Formula & Case & Method & Remark & Result \\
\hline
Cl in place of one Si atom 0.6 Å below the Si-terminated hexagonal MoSi2(10-11) surface & Cl relaxes off the site & rev-vdW-DF2 & this method missed its lab check on pure metals & substitutional formation energy E$_{f}$ (μ_Cl from gaseous HCl minus 1/2 H$_{2}$, μ_Si from bulk solid Si) -0.25 eV; seg. energy (ref. like site at depth 4.5 Å, negative favors this site) -4.27 eV \\
Al-terminated RuAl(100) slab with O substituted at one Al site 5.8 Å below the surface & O relaxes off the site & rev-vdW-DF2 & this method missed its lab check on pure metals & O_Al defect formation energy with chemical potentials from gas-phase H$_{2}$O minus H$_{2}$ for O and the elemental solid for Al 4.73 eV \\